Ti6Cr7 (R-3m) by MACE-MPA-0 (machine-learned potential) => volume 14.1 Å³ per atom